Computed values

Q: What does DFT (r2SCAN) give for Cu2TiO4 (space group P1)?
A: The density is 5.48 g/cm³, the energy above competing phases is 99 meV/atom and the cohesive energy is 5.17 eV/atom.

Q: What does DFT (r2SCAN) give for Sr4Ca2PbSnO2 (space group P4/mmm)?
A: The density is 5.07 g/cm³, the energy above competing phases is 35 meV/atom, the cohesive energy is 4.00 eV/atom and the states at Fermi level is 0.01 per eV per atom.

Q: What does DFT (r2SCAN) give for Sc3B (space group P6_3/mmc)?
A: The density is 2.88 g/cm³, the energy above competing phases is 292 meV/atom, the cohesive energy is 4.61 eV/atom and the states at Fermi level is 0.66 per eV per atom.

Q: What does DFT (r2SCAN) give for AuGeN (space group P2_1/m)?
A: The density is 10.37 g/cm³, the energy above competing phases is 67 meV/atom, the cohesive energy is 4.06 eV/atom and the states at Fermi level is 0.15 per eV per atom.

Q: What does DFT (r2SCAN) give for Sr2CrOsO6 (space group R-3)?
A: The density is 7.19 g/cm³, the energy above competing phases is -76 meV/atom and the cohesive energy is 5.65 eV/atom.

Task: estimate the r2SCAN+U result for Rb3LiMn2InF11 (space group P4/nmm).
Answer: density 4.46 g/cm³

Task: estimate the r2SCAN+rVV10 result for TeSO (space group P-62m).
Answer: density 4.08 g/cm³, energy above competing phases 301 meV/atom, cohesive energy 3.11 eV/atom and states at Fermi level 0.28 per eV per atom

Q: What does DFT (r2SCAN) give for TiInC (space group P4/nmm)?
A: The density is 6.27 g/cm³, the cohesive energy is 5.53 eV/atom and the states at Fermi level is 0.24 per eV per atom.